| Formula | Space group | System | Functional | Remark | Surface energy per unit area [J m-2] | measured |
|---|---|---|---|---|---|---|
| tetraberyllium boride (Be4B) | #129 | (100) surface plane, film thickness 10.0 Å | PET-OMAD-S (machine-learned potential) | - | 2.0 | - |
| CuZrGeAs | #129 | (100) surface plane, film thickness 7.4 Å | r²SCAN+SOC | doubtful: it includes the strain energy of another functional's geometry | 1.5 | - |
| ordered AlP0.2Sb0.8 | #82 | (100) surface plane, film thickness 4.7 Å | HSE06 hybrid DFT | doubtful: it includes the strain energy of another functional's geometry | 0.9 | - |
| MoVF6 | #148 | (10-10) surface plane, film thickness 4.5 Å | DFT (PBEsol) | - | 0.5 | - |
| TaBa2Li3N4 | #15 | (001) surface plane, film thickness 4.8 Å | MACE-MPA-0 (machine-learned potential) | - | 0.6 | - |
| Co4Rh3 | #166 | (11-20) surface plane, film thickness 3.9 Å | PET-OMat-S (machine-learned potential) | - | 2.3 | - |
| Ba2Pb | Pnma | (001) surface, 5.3 Å film | r2SCAN meta-GGA | - | 0.5 | - |
| Ni2Co7Ir | #12 | (100) surface plane, film thickness 12.5 Å | r2SCAN meta-GGA | - | 2.6 | - |
| InBP2 | R3m | (11-20) surface, 7.3 Å film | r2SCAN meta-GGA | - | 0.2 | - |
| CdSnO2 | P21/m | (001) surface, 15.3 Å film | DFT (PBEsol) | - | 0.6 | - |
| Rh3Ir | #139 | (100) surface plane, film thickness 5.7 Å | MS-B86bl | doubtful: it includes the strain energy of another functional's geometry | 2.8 | - |
| PbAu2Y2 | #136 | (100) surface plane, film thickness 11.9 Å | HSE06 hybrid DFT | doubtful: it includes the strain energy of another functional's geometry | 1.2 | - |
| EuZnSbF | P4/nmm | (101) surface, 7.7 Å film | r2SCAN meta-GGA | doubtful: it includes the strain energy of another functional's geometry | 0.6 | - |
| Ni2AuSn4 | R-3m | (11-20) surface, 8.4 Å film | HSEsol | doubtful: it includes the strain energy of another functional's geometry | 1.1 | - |
| Al4Cu3Co | #123 | (110) surface plane, film thickness 4.1 Å | r²SCAN+rVV10 | - | 1.6 | - |
| Pd2YSi | #194 | (10-10) surface plane, film thickness 3.7 Å | r2SCAN meta-GGA | - | 1.8 | - |
| Sr2TiPtO6 | I4/m | (100) surface, 5.5 Å film | DFT (PBEsol) | - | 1.2 | - |
| PbNiTh | #216 | (110) surface plane, film thickness 9.3 Å | HSEsol+SOC | doubtful: it includes the strain energy of another functional's geometry | 1.5 | - |
| V2Nb | #194 | (10-10) surface plane, film thickness 8.7 Å | r2SCAN meta-GGA | - | 2.7 | - |
| TlBeCl3 | #12 | (110) surface plane, film thickness 13.6 Å | PET-OMat-S (machine-learned potential) | - | 0.1 | - |
| Zn2NiSc3 | #123 | (110) surface plane, film thickness 4.6 Å | HISS | doubtful: it includes the strain energy of another functional's geometry | 1.4 | - |
| Cu7Au6 | #166 | (10-11) surface plane, film thickness 12.6 Å | DFT (PBEsol) | - | 1.3 | - |
| HfNbInC | P-3m1 | (11-20) surface, 4.8 Å film | HSE06 hybrid DFT | doubtful: it includes the strain energy of another functional's geometry | 2.3 | - |
| AuCu4 | I4/mmm | (110) surface, 7.7 Å film | DFT-LDA | doubtful: it includes the strain energy of another functional's geometry | 1.8 | Cu0.8Au0.2 (alloy): mean surface energy 1.16 J/m² (1123 K) |
| hafnium silicate (HfSiO4) | #141 | (110) surface plane, film thickness 9.3 Å | MACE-MPA-0 (machine-learned potential) | - | 1.2 | - |
| ZnO | Pnma | (001) surface, 5.2 Å film | PET-OMAD-S (machine-learned potential) | - | 0.5 | - |
| Co2Rh | #129 | (001) surface plane, film thickness 10.4 Å | SevenNet-l3i5 (machine-learned potential) | - | 1.3 | - |
| Bi2Ti6P | #189 | (10-10) surface plane, film thickness 18.8 Å | r²SCAN+D3(BJ) | - | 1.5 | - |
| BaSn5Te6 | C2/m | (010) surface, 20.4 Å film | rev-vdW-DF2 | doubtful: it includes the strain energy of another functional's geometry | 0.5 | - |
| Al2Au2Zr | #129 | (100) surface plane, film thickness 8.1 Å | DFT-LDA | doubtful: it includes the strain energy of another functional's geometry | 1.7 | - |
| Zn4Rh2Mg3 | #12 | (100) surface plane, film thickness 16.6 Å | HSE06 hybrid DFT | doubtful: it includes the strain energy of another functional's geometry | 1.4 | - |
| Au2InSb | #59 | (100) surface plane, film thickness 6.5 Å | DFT (PBEsol) | - | 0.8 | - |